| formula | symmetry | functional | bulk modulus [GPa] |
|---|---|---|---|
| orthorhombic MgTa₂S₄ | Imm2, No. 44 | DFT (r2SCAN) | 99 |